First-principles data

Task: estimate the r²SCAN+rVV10 result for a C atom (in C2H5Ga; bonded to 2 H, C and Ga) of reacted GaEt3 (split into C2H5Ga (on Ru) and 2 × C2H5 (on Ru)) on bare Ru(0001) slab (coverage 0.99 per nm²) (remark: other products may be lower).
Answer: carbon–hydrogen bond length 1.09 angstrom, bond length d(C-C) 1.53 angstrom, carbon–gallium bond length 1.97 angstrom and perpendicular height above the outermost heavy atom of the adsorbate-free substrate 3.9 angstrom